First-principles data

At the SevenNet-l3i5 (machine-learned potential) level, Pb2Sb3AsO12 [#149] shows a G_Hill of 42.61 GPa, a Hill-averaged Young's modulus of 111.2 GPa, a highest Γ-point phonon frequency of the simulation cell of 655.9 cm-1, a Poisson's ratio νH in the Hill approximation of 0.305, a longitudinal wave velocity of the polycrystalline aggregate of 4.817 km s⁻¹ and a transverse sound velocity vt of the polycrystalline aggregate of 2.553 km s⁻¹. As measured, PbS (Fm-3m) has an ionisation energy of 5 eV (photoemission threshold). At the PBE level, the (001) face of galena (PbS) [#225] (film 12.1 angstroms in thickness) shows an ionization potential (IP) of 4.51 eV. At the PBE level, NiCuO4 [Imma] (remark: doubtful) shows a mean density of states in a window of roughly ±0.4 eV centred on EF of 0.462 states/eV per atom and a spin polarisation near the Fermi level of 41.03 %. At the r2SCAN level, Ti2NbVGe8 [#21] shows a mass density of 7.295 g/cc, an average nearest-neighbor distance of 2.599 Å, a cell length a of 8.595 Å, a b of 8.741 Å, a c of 4.973 Å and a mean bond length at the V site for 10-fold coordination of 2.745 Å.